According to r2SCAN, C15 Ir2Pu has a ΔHf of -0.70 eV/atom. Experiment gives it a formation enthalpy of -195 kJ/mol, or -0.675 eV/atom (298 K, Knudsen effusion mass spectrometry).

According to r2SCAN+D4, As2I4·H2O (space group P1, #1) has a cell volume per atom of 30.9 Å³/atom.